1. OSiO(a) → SiO(a) + O(a) on the Ir(211) facet: harmonic transition-state theory on r2SCAN+rVV10//rev-vdW-DF2 (remark: the same calculation in rev-vdW-DF2 missed its lab check on barriers) log10(k_f/s⁻¹) at 200 °C -2.9, log10(k_f/s⁻¹) at 300 °C -0.1, log10(k_f/s⁻¹) at 400 °C 1.9, base-10 logarithm of the per-site reverse rate constant in s⁻¹ at 300 °C and unit coverages -1.4
2. PO* + * → O* + P* on Ni/Si-terminated NiSi(111), with * a surface site: harmonic transition-state theory on optB88-vdW//rev-vdW-DF2 (remark: the same calculation in rev-vdW-DF2 missed its lab check on barriers; no saddle, as the path falls straight to the products) log10(k_f/s⁻¹) at 200 °C 9.8, log10(k_f/s⁻¹) at 300 °C 10.4, log10(k_f/s⁻¹) at 400 °C 10.7, base-10 logarithm of the per-site reverse rate constant in s⁻¹ at 300 °C and unit coverages 3.7
3. the reaction SiH3N(CH3)2* → SiH2N(CH3)2* + H* on Mo(111): harmonic transition-state theory on rev-vdW-DF2 (remark: this method missed its lab check on barriers; it probably has a faster way to split) log10(k_f/s⁻¹) at 200 °C 12.9, log10(k_f/s⁻¹) at 300 °C 12.9, log10(k_f/s⁻¹) at 400 °C 12.9, base-10 logarithm of the per-site reverse rate constant in s⁻¹ at 300 °C and unit coverages -0.5, log10 of the reactive uptake coefficient per gas-surface collision at T = 300 °C 0.0
4. dissociation of adsorbed CH₃C(CH)OH into CH₃C(CH)O* and H* on Al-terminated RuAl(100): harmonic transition-state theory on rev-vdW-DF2 (remark: this method missed its lab check on barriers) log10(k_f/s⁻¹) at 200 °C 10.1, log10(k_f/s⁻¹) at 300 °C 10.5, log10(k_f/s⁻¹) at 400 °C 10.8, base-10 logarithm of the per-site reverse rate constant in s⁻¹ at 300 °C and unit coverages 1.5